Simulation summary

According to PBEsol, beta-Nb<sub>2</sub>C has a volume of 13.7 Å³/atom.
According to SevenNet-0 (machine-learned potential), monoclinic CaO<sub>6</sub>Br<sub>2</sub> (C2/c) has a lowest optical phonon at the zone centre (negative if imaginary) of -35.19 cm⁻¹.
According to SevenNet-l3i5 (machine-learned potential), Pd8Ag (I4/mmm) has a bulk modulus of 158 GPa.
According to SevenNet-l3i5 (machine-learned potential), orthorhombic Pd<sub>2</sub>IrTi<sub>3</sub>Ge<sub>2</sub>Si (Amm2) has a lowest optical phonon at the zone centre (negative if imaginary) of 63.82 cm⁻¹.
According to r2SCAN, orthorhombic Al<sub>3</sub>Cu<sub>3</sub>Ni<sub>3</sub>NbTi<sub>2</sub> (Imm2) (under 20 GPa pressure) has a longest distance from Ti to its first shell of neighbours of 2.483 Å and a change in volume of -9.074 %.
According to PBEsol, tetragonal Ga<sub>2</sub>Ta<sub>2</sub>Fe (P4/mbm) has a volume of 15.2 Å³/atom.
At the PBEsol level, MgMn2NbO6 (P1) shows a bulk modulus of 148 GPa.
According to HSE06+D3, BeSe (P-3m1) has a theoretical smallest direct gap of 5.242 eV and a hole mass (harmonic mean over directions) of 0.457 m_e. When BeSe (zincblende, F-43m) is measured, the smallest direct gap is 5.5 eV (direct gap at zone centre).
According to r2SCAN, tetragonal Sr<sub>2</sub>Ca<sub>2</sub>AsBiO (I4mm) ((110) biaxial strain, ε<sub>∥</sub> = +3%, ε<sub>⊥</sub> = 0) has a mean distance to the nearest neighbour of 2.811 Å, a shortest distance from Sr to its first shell of neighbours of 2.531 Å and a longest distance from Sr to its first shell of neighbours of 3.534 Å.
According to r2SCAN, wurtzite-stannite Cu2CdGeS4 (Pmn21) (-1.6% uniaxial strain along [001]) has an electron effective mass of 0.15 m_e.
According to PET-OMat-S (machine-learned potential), MgZnHg2SeTe3 (Aem2) has a formation energy of -0.46 eV/atom.
According to optB88-vdW, kotulskite (PdTe) (P6<sub>3</sub>/mmc) (shear strain of +2.25% between the [1-100] and [0001] directions) has a lowest optical phonon at the zone centre (negative if imaginary) of 69.35 cm⁻¹.
At the HSEsol level, tetragonal Ni<sub>2</sub>Ru<sub>4</sub>Lu<sub>5</sub>Y (I4/mmm) shows a density of states within about 0.4 eV of the Fermi level of 0.347 states/eV per atom.
According to HSE06, tetragonal ZnPd<sub>2</sub>Ag (P4/mmm) (relaxed from Cmmm) has a theoretical band gap of 0.00 eV.
According to r2SCAN, hexagonal AlNiHf (P-62m) (uniaxial ε_[1-100] = -3.6%, ε<sub>⊥</sub> = 0) has a density of states within about 0.2 eV of the Fermi level of 0.376 states/eV per atom and a uniaxial stress, positive in tension of -9.988 GPa.
According to PBEsol, Ir2Ni2Ge3Si (Pm) has a volume of 14.2 Å³/atom.
At the HSE06 level, Sr2YBiO2Te3 (Cm) (+2.4% biaxial strain in the (001) plane, other dimensions held) shows a theoretical band gap of 2.46 eV.
According to PET-OMat-S (machine-learned potential), hexagonal In<sub>4</sub>AuPdLa<sub>12</sub> (P-62m) (-2.25% equibiaxial strain in (0001)) has a volume of 32.2 Å³/atom.
At the PBEsol level, tetragonal SnScN<sub>2</sub> (P4/mmm) shows an elastic constant C13 of 94.66 GPa, an elastic constant C33 of 280.0 GPa, an elastic constant C44 of 57.20 GPa, a Poisson's ratio (Hill average) of 0.281, a longitudinal speed of sound in a polycrystal of 6.611 km/s and a transverse speed of sound in a polycrystal of 3.648 km/s.
According to PBEsol, hexagonal Fe<sub>6</sub>MnGe (P-6m2) (uniaxial ε_[11-20] = +3.6%, ε<sub>⊥</sub> = 0) (remark: doubtful) has a magnetic moment of 0.85 μB/atom.
According to rMS-RPBEl, tetragonal ZnNiFe<sub>2</sub>C (P4/mmm) (ferromagnetic alignment) has a density of states within about 0.4 eV of the Fermi level of 0.666 states/eV per atom, a spin polarisation near the Fermi level of -31.01 % and a largest spin moment on one atom of 2.227 μB.
At the rev-vdW-DF2 level, trigonal TaHf<sub>3</sub>S<sub>5</sub>Te<sub>3</sub> (P3m1) shows a volume of 24.0 Å³/atom.
At the MACE-MPA-0 (machine-learned potential) level, trigonal Co<sub>2</sub>IrTi<sub>3</sub> (P-3m1) shows a bulk modulus of 180 GPa.
At the HSEsol level, Nb7Mo (I4/mmm) shows a theoretical band gap of 0.00 eV.
According to PBE0, monoclinic Pd<sub>2</sub>TeSeO<sub>6</sub> (Cm) (uniaxial ε_[010] = +2%, ε<sub>⊥</sub> = 0) has a theoretical smallest direct gap of 3.463 eV.
According to OFR2, tetragonal RuBaO<sub>4</sub> (I4<sub>1</sub>/amd) has a largest spin moment on one atom of 1.012 μB.
According to LDA, monoclinic MnSn<sub>2</sub>Te<sub>4</sub> (C2/m) (magnetic ordering: 120° spiral) has a magnetic moment of 0.00 μB/atom.
According to r2SCAN+D3(BJ)-ATM+SOC, trigonal Sn<sub>3</sub>ZrSSe<sub>7</sub> (P3m1) has a hole mass (harmonic mean over directions) of 0.282 m_e.
At the PBEsol+DMFT level, hexagonal NiS<sub>2</sub> (P6<sub>3</sub>mc) shows a theoretical band gap of 0.00 eV. Experimentally, NiS2 (vaesite, Pa-3) has a band gap of 0.3 eV (300 K, approximate value).
According to MACE-MPA-0 (machine-learned potential), rhombohedral Al<sub>5</sub>In<sub>2</sub>P<sub>5</sub>Sb<sub>2</sub> (R3m) has a volume of 24.7 Å³/atom.
According to LDA, rhombohedral PbPd<sub>2</sub>Lu<sub>2</sub>Li<sub>2</sub>Si (R3m) has a hole mass (harmonic mean over directions) of 0.222 m_e.
At the PET-OMAD-S (machine-learned potential) level, orthorhombic Sc<sub>2</sub>Ba<sub>2</sub>S<sub>5</sub> (Ima2) shows a formation energy of -2.02 eV/atom.